First-principles data

ωB97X-D3(BJ) gives the product complex of the gas-phase reaction Al(CH3CH(CH3)O)(CH3)2 + SiF(OSiH3)3 → Al(CH3CH(CH3)O)(CH3)F + Si(CH3)(OSiH3)3 (singlet; second reactant: a molecular model of a fluoride; surface modeled: silica) a length of the Al–C bond that is cleaved in the reaction of 4.16 Å, a Mayer bond index of the Al-C bond that the reaction cleaves of 0.00, a length of the Si–F bond that is cleaved in the reaction of 3.42 Å, a Mayer bond index of the Si-F bond that the reaction cleaves of 0.00, an Al-F internuclear distance for the bond formed in going from reactants to products of 1.68 Å and a Mayer bond order (MBO) of the Al–F bond created during the reaction of 1.02. ωB97X-D3(BJ) gives the product complex of the gas-phase ligand exchange Al(C2H5)2(CH3) + Al(CH3)3 → Al(C2H5)(CH3)2 + Al(C2H5)(CH3)2 (2S+1 = 1) an Al-C distance, longer of the reaction's new bonds of 2.12 Å and an aluminum–carbon Mayer bond order for the longer bond formed during the reaction of 0.59.